When N(CH$_3$)$_2$ adlayer on Al-terminated D0_23 ZrAl$_3$(110) (1.47 nm² cell) is calculated with rev-vdW-DF2 (remark: not checked against measurements; the surface itself rearranges; may be far too high, as forms that rebuild the surface were set aside), the average formation energy per adsorbate at a coverage of 6.8 nm⁻², relative to gas-phase CH$_4$, NH$_3$ and H$_2$ is 1.72 eV.

When adsorbed layer of O atoms on Al/Ru-terminated RuAl(110) (1.01 nm² cell) is calculated with optB88-vdW//rev-vdW-DF2 (remark: not checked against measurements; the surface itself rearranges; lies above a mixture of thinner and denser layers in rev-vdW-DF2; may be far too high, as forms that rebuild the surface were set aside), the average formation energy per adsorbate at a coverage of 13.8 nm⁻², relative to gas-phase O$_2$ is -3.11 eV.

When layer of O adatoms on the Al-terminated (100) surface of NiAl (1.0 nm² cell) is calculated with RPBE//rev-vdW-DF2 (remark: not checked against measurements), the average formation energy per adsorbate at a coverage of 1.0 nm⁻², relative to gas-phase O$_2$ is -3.84 eV.

We ran optB88-vdW//rev-vdW-DF2 on an adlayer of atomic F on Rh(100) (1.16 nm² cell) (remark: lies above a mixture of thinner and denser layers in rev-vdW-DF2) and found that its average formation energy per adsorbate at a coverage of 16.3 nm⁻², relative to gas-phase F$_2$ is -2.24 eV.